DFT results

## β-CSi, interstitial H atom (H_i), net charge +1 e
r2SCAN results
remark: its structure depends on the supercell's size
nearest-neighbor H–C distance: 1.11 Å
nearest-neighbor H–Si distance: 1.78 Å
2nd to 3rd shortest H–Si interatomic distance: 2.07 Å
distance between H and its 2nd closest neighboring C atom: 2.08 Å
H–C distance (3rd to 4th nearest C atoms): 2.36 Å